DFT results

Compound, System, Theory, Remark, Result
gaseous MnCp(CO)(CNMe), name: carbonyl(cyclopentadienyl)(methyl isocyanide)manganese, ωB97M-V//ωB97X-D3(BJ), not checked against measurements; a ground state's spin is unsure; spin-contaminated, vertical electron affinity 0.05 eV; adiabatic electron affinity 0.83 eV
gaseous CrO2(OH)(OtBu), name: (tert-butoxo)(hydroxo)dioxochromium, B2GP-PLYP-D3(BJ)//ωB97X-D3(BJ), not checked against measurements; the double hybrid and the other functionals disagree, vertical electron affinity 0.44 eV